gaseous TaOI, name: iodooxotantalum by ωB97M-V//ωB97X-D3(BJ) (remark: not checked against measurements; a ground state's spin is unsure; probably a little low, as the bonds to iodine come out too short) -> vertical electron affinity 1.85 eV
reaction NH3* + F* → NH2* + HF* on Mo(321) precovered with 7.2 F per nm², 1.11 nm² cell by optB88-vdW//rev-vdW-DF2 (remark: not checked against measurements; an adsorbed state may be short-lived) -> reaction energy (each species adsorbed separately) 1.04 eV
GaN (wurtzite), Be content 25% and Hf content 25% of cation sites, stress-free, one quasi-random Ga24Be12Hf12N48 cell by PBEsol (remark: not checked against measurements) -> lattice constant a 3.225 Å, lattice constant c 4.982 Å
a-HfSiO4, one He atom, at one cell's lowest site, centred 3.36 Å from the nearest atom of the undisturbed glass, closest contact He to O 3.36 Å by r²SCAN+rVV10 (remark: not checked against measurements; a learned potential made the glass) -> solution energy (from the free gas, negative if bound) -0.05 eV, zero-point correction to the solution energy 0.01 eV
H-terminated Si(100)-(2×1) (one H per dimer atom), C atom (in C10H24MoN3; bonded to 3 H and N; one of 2 alike) of the adsorbed product of the step Si-H* + Mo(NtBu)2(NMe2)2 → Si-Mo(NtBu)2(NMe2)* + HNMe2, coverage 0.85 per nm² by HSE06 ΔSCF on r²SCAN+rVV10 geometries (remark: its lab check passed, but had no case like this; the product may have lower forms) -> core-level C 1s binding energy (from the vacuum level of the adsorbate-free surface, calibrated to one measured line) 290.64 eV
substitutional nitrogen impurity (N_O) in amorphous InGaZnO4 prepared by melt quenching at 270 K/ps, at an O site originally bonded to Zn at 1.93 Å, In at 2.06 Å, In at 2.13 Å, Fermi level at the conduction band minimum, against ½N2 and ½O2 by r²SCAN (remark: a learned potential made the glass; not checked against measurements, and a related check on crystals missed; one site in one model) -> formation energy (charge -1) 4.90 eV
Au (Fm-3m), jump of one solute Cu atom into a neighboring Au vacancy, 2.92 Å jump with fractional vector 0, 0.5, 0.5 by LAK + a wind-force scattering model (remark: the same calculation in r2SCAN missed its lab check) -> electron-wind coefficient K, the wind's effective charge times the resistivity (negative if pushed along the electron flow) (current along the jump) -46 μΩ cm
the reaction BH2OC(CF3)(CHC(CF3)(O))* → hfac* + BH2* on Ru(0001), hfac: hexafluoroacetylacetonate by optB88-vdW//rev-vdW-DF2 (remark: not checked against measurements) -> reaction energy (each species adsorbed separately) 0.36 eV
4-formula-unit SrTiO3 perovskite supercell with 3 Ba substituted for Sr, lowest arrangement found, stress-free, space group Pm, pseudocubic axes a ≤ b ≤ c, single domain at 0 K and fixed strain by PBEsol (remark: the same calculation in r2SCAN+rVV10 missed its lab check; a lower form of the perovskite cell exists; functionals disagree over twofold along one direction; the cell is polar, so this may be a frozen ferroelectric's response; omits the quantum motion that keeps real SrTiO3 non-polar) -> lowest principal static permittivity 45.4, middle principal static permittivity 89.6, highest principal static permittivity 100
the aqueous equilibrium [Sn(OH)4(H2O)2] + NO3⁻ + H⁺ ⇌ [Sn(NO3)(OH)3(H2O)2] + H2O, ligand, in any protonation state: nitrate by r²SCAN-D4/SMD//B3LYP-D4 with 12 explicit outer waters (remark: not checked against measurements, and ωB97M-V/SMD's mean absolute error on binding constants is 1.8 log units) -> log10 of the equilibrium constant at 25 °C 1.2
Co(0001) (FM state) with S on one Co site 1.9 Å deep by rev-vdW-DF2 -> height of S above the clean surface's top atoms -2.12 Å, displacement of S from the lattice site 0.18 Å, distance from S to the nearest Co 2.35 Å, Bader charge of S -0.68 e, change in the slab's magnetic moment -1.7 μB, largest displacement of a host atom 0.05 Å
bare Cu(111), surface Cu atom (bonded to 9 Cu, and to Cl and Mo of the adsorbate; 0.1 Å above the adsorbate-free surface's top heavy atom; one of 2 alike) beside the adsorbed product of the step MoCl5 → MoCl4* + Cl*, coverage 1.14 per nm² by r²SCAN ΔSCF on r²SCAN+rVV10 geometries (remark: its lab check passed, but had no case like this; the product may have lower forms) -> core-level Cu 2p3/2 binding energy (from the Fermi level, calibrated to one measured line) 932.67 eV, core-level Cu 2p3/2 binding-energy shift (relative to the substrate's own line) -0.14 eV, initial-state part of the Cu 2p3/2 shift (relative to the substrate's own line) -0.19 eV, final-state (screening) part of the Cu 2p3/2 shift (relative to the substrate's own line) 0.05 eV
zincblende GaAs (F-43m), substitutional O on the As site (OAs), charge 0, spin 1/2, about C3v symmetry, nucleus: As with 4 Ga at 2.45 to 2.51 Å, 4.57 Å from the atom with the most spin, mean of 6 alike by HSE06 (remark: this charge is never the stable one) -> quadrupole coupling eQVzz/h of ⁷⁵As 31.5 MHz, field-gradient asymmetry η 0.23, net spin on the atom (in its Voronoi cell) 0.007 electrons, net p spin on the atom (in its PAW sphere) 0.002 electrons
TaSi2 (P6422), (10-11) surface, outer planes as cut: Si/TaSi/Ta/TaSi at depths of 0.0/0.5/1.1/1.7 Å by optB88-vdW//rev-vdW-DF2 (remark: not checked against measurements) -> work function 4.7 eV; vs experiment: TaSi2 (P6222): work function = 4.71 eV (298 K)
the gas-phase dissociative electron attachment e⁻ + CClBrI2 → CBrI2⁻ + Cl by ωB97M-V//ωB97X-D3(BJ) (remark: not checked against measurements) -> thermochemical threshold energy at 0 K 0.54 eV
gaseous AlMe(OSiH3)⁻, singlet, anion of: methyl(siloxo)aluminium by ωB97X-D3(BJ) -> Hirshfeld charge on the Al atom -0.13 e, Hirshfeld charge on the methyl ligand -0.38 e, Hirshfeld charge on the siloxo ligand -0.49 e
fluorinated rutile TiO2(110), with 5.2 terminal F and 5.2 bridging F per nm², surface O atom (bonded to 3 Ti; 3.1 Å below the surface's top heavy atom; one of 6 alike) by HSE06 ΔSCF on r²SCAN+rVV10 geometries (remark: its lab check passed, but had no case like this; one of several forms of this termination; the surface is metastable, as it has a lower form) -> core-level O 1s binding energy (from the vacuum level, calibrated to one measured line) 538.03 eV, core-level O 1s binding-energy shift (relative to the substrate's own line) 0.80 eV
non-crystalline In–Ga–Zn oxide with [In]:[Ga]:[Zn] = 2:2:1, In atom (bonded to 4 O; 3.78 Å from the defect) at interstitial H (charge -1; as H on metal; nearest metals In at 1.7 Å, In at 3.1 Å, In at 3.2 Å, Ga at 3.4 Å and Ga at 3.5 Å) by r²SCAN (remark: such values missed their lab check, which had only other elements; a learned potential made the glass; usually not the lowest form at this charge; includes a lasting rearrangement of the glass) -> quadrupole coupling C_Q of ¹¹⁵In 241 MHz, field-gradient asymmetry η 0.71
gas-phase oxidative addition Ir(acac)(CO)2 + N2H4 → Ir(acac)(NH2)2(CO)2, acac: acetylacetonate by ωB97M-V//ωB97X-D3(BJ) (remark: this method missed its lab check on activation energies; spin-contaminated) -> activation enthalpy at 298 K (from separated reactants, singlet path) 208.7 kJ/mol
single gas-phase pair of neutral Ru and Ba atoms, lowest electronic state found, relative to the separate atoms by scalar-relativistic MP2 (remark: not checked against measurements) -> interaction energy (0.9 Å apart) 423.6 eV, interaction energy (1 Å apart) 265.0 eV, interaction energy (1.1 Å apart) 165.1 eV, interaction energy (1.2 Å apart) 102.0 eV, interaction energy (1.3 Å apart) 62.14 eV, interaction energy (1.4 Å apart) 36.90 eV
the reaction AlHBr2* → AlBr2* + H* on Al-terminated Al3Ta(110) by r²SCAN+rVV10//rev-vdW-DF2 (remark: the same calculation in rev-vdW-DF2 missed its lab check; the top lies below the separated reactants or products) -> activation barrier from the adsorbed reactant 0.62 eV, energy of the transition state relative to the gas-phase reactant -1.92 eV
Mo/o-Hf0.5Zr0.5O2/Mo stack in short circuit ((001)-oriented Pca2_1 film, (110)-oriented metal), 8 cation planes thick, ordered alloy, bcc Mo strained to fit the film, abrupt single-domain model, polarization counted from cubic fluorite, polarized from bottom to top, with one O vacancy between cation planes 2 and 3 from the bottom, on a site that is fourfold in the bulk, one per 79 Å², neutral cell by r²SCAN+rVV10 (remark: not checked against measurements) -> vacancy formation energy (relative to O2 at 0 K, uncorrected) 6.43 eV, number of electrons that the defect gives the bottom electrode's own atoms (Bader) 0.03, number of electrons that the defect gives the top electrode's own atoms (Bader) 0.01
gas-phase reaction Ti(N(CH3)2)4 + SiH(NH2)3 → TiH(N(CH3)2)3 + Si(NH2)3(N(CH3)2), second reactant: a molecular model of a hydride on nitride; surface modeled: silicon nitride by ωB97X-D3(BJ) -> activation entropy at 298 K and 1 bar (from separated reactants, singlet path) -208.4 J/(mol K), zero-point contribution to the activation enthalpy (from separated reactants, singlet path) 9.7 kJ/mol
an extra Al atom in amorphous Mo2C, relaxed from the largest voids, mean over sites by r²SCAN (remark: not checked against measurements; a learned potential made the glass) -> solution energy (against bulk Al) 0.85 eV
O at an interstitial site in amorphous In-Zn oxide (In:Zn = 5:1 at. ratio), at a site where it rests at charge 0 as a peroxide ion, with O bonded to In at 2.11 Å, In at 2.27 Å, and O bonded to Zn at 2.15 Å, In at 2.23 Å, In at 2.23 Å by HISS (remark: a learned potential made the glass; not checked against measurements, and a related check on crystals missed; a single hole may be bound too weakly; one site in one model) -> transition level below conduction band (0/-1) -0.26 eV, transition level below conduction band (-1/-2) 1.64 eV, transition level above valence band (0/-1) 3.07 eV, transition level above valence band (-1/-2) 1.17 eV
the aqueous equilibrium [RuF4(H2O)2]⁻ ⇌ [RuF4(OH)(H2O)]²⁻ + H⁺ by ωB97M-V/C-PCM//B3LYP-D4 with no outer waters and a literature proton hydration energy (remark: the same calculation in ωB97M-V/SMD missed its lab check) -> pKa at 25 °C 11.4
loss of H⁻ from TaHF3 on gas-phase electron attachment to leave neutral TaF3 by r²SCAN-D4//ωB97X-D3(BJ) (remark: not checked against measurements) -> thermochemical threshold energy at 0 K 2.08 eV
wurtzite AlN (P63mc), substitutional Ga on the Al site (GaAl), charge 0, atom: Al with 4 N at 1.88 to 1.90 Å, 3.1 Å from the defect by r²SCAN -> Bader charge of Al (ground state) 2.41 e, change in the Bader charge of Al (from the perfect crystal) 0.00 e
amorphous In-Ga-Zn oxide (In:Ga:Zn = 3:1:2), O atom (neighbours Zn at 1.91 Å (which has 4 O), In at 2.03 Å (4 O), In at 2.12 Å (5 O)), defect-free, quenched sample 3, 1 eV broadening, energy scale calibrated to ZnO's measured peak by r²SCAN with half a core hole (remark: not checked against measurements; a learned potential made the glass) -> peak cross-section of the O K-edge absorption (1st of 3 peaks) 0.95 Mb, peak cross-section of the O K-edge absorption (2nd of 3 peaks) 0.96 Mb, peak cross-section of the O K-edge absorption (3rd of 3 peaks) 0.53 Mb
gaseous NiCl2(NCMe), name: (acetonitrile)dichloronickel by ωB97M-V without VV10//ωB97X-D3(BJ) -> dipole moment 8.78 D
gas-phase fragmentation As(O)H2⁺ → As(O)H⁺ + H with rearrangement of the fragment ion by ωB97M-V//ωB97X-D3(BJ) (remark: not checked against measurements) -> dissociation energy at 0 K 0.54 eV
loss of O⁻ from VOF3 on gas-phase electron attachment to leave neutral VF3 by ωB97M-V//ωB97X-D3(BJ) (remark: not checked against measurements; unsure, as CCSD(T) disagrees) -> thermochemical threshold energy at 0 K 3.71 eV